Compound  Case  Theory  Remark  Core-level C 1s binding-energy shift (relative to C bonded to 2 H, O and C in gaseous EtOH) [eV]
hydroxylated (0001) surface of wurtzite ZnO with 5.6 bridging OH groups per nm²  C atom (in C2H5O; bonded to 2 H, O and C) of reacted EtOH (split into C2H5O (on Zn) and H (on O)), coverage 0.92 per nm²  HSE06 ΔSCF on r²SCAN+rVV10 geometries  not checked against measurements; the slab has an unscreened polarization field; other products may be lower  -2.89